DFT results

| crystal | system | theory | remark | +2/+1 thermodynamic transition level with respect to the VBM of bixbyite In$_{2}$O$_{3}$ [eV] |
|---|---|---|---|---|
| interstitial oxygen near the interface between amorphous Al$_{2}$O$_{3}$ and bixbyite In$_{2}$O$_{3}$(001) | 0.0 Å into the amorphous Al2O3 from interface 2, bonded to 2 Al + 1 O at charge +2, bonded to 4 In at charge -2 | TASK | one site in one model; one charge is only metastable; the glass itself may hold the carrier; not converged with the cell's size; the same calculation in HSE06 missed its lab check | 0.46 |